Computed values

| Compound | Symmetry | System | Theory | Mean atomic volume [Å³/atom] |
|---|---|---|---|---|
| B₄P₃Sb | Amm2 | +1.5% uniaxial strain along [001] | r2SCAN | 13.3 |